Calculated properties

| crystal | system | theory | lowest optical-branch frequency at the BZ center (negative for an imaginary mode) [cm-1] |
|---|---|---|---|
| ZrGa2-type TiAl₂ | (001)-plane biaxial strain: -1.2% | EAM (force field) | 208.8 |